First-principles data

With r²SCAN+rVV10 with HSE06 band edges, we obtain for P-4m2 InGaP2 (112) [zincblende (110)] contacted by Fm-3m Ir (100) (remark: this method failed a lab check: a barrier's change between two metals on one substrate) an n-type Schottky barrier height of 0.490 eV and a p-type Schottky barrier height of 1.29 eV.
With r²SCAN+rVV10 with HSE06 band edges, we obtain for P-6m2 WN(10-10) on P31c Ge3N4(10-10) (remark: this method failed a lab check: a barrier's change between two metals on one substrate) an n-type Schottky barrier height of 1.72 eV and a p-type Schottky barrier height of 2.10 eV.